an independent-particle absorption spectrum (r²SCAN, shifted to G0W0's gap) predicts that LiTaMoO6 in Pbcn has a Δn at 285 nm of 0.420, a real refractive index (285 nm) of 2.90 and a calculated blueshift of the optical absorption onset from the electronic band gap of 0.12 eV.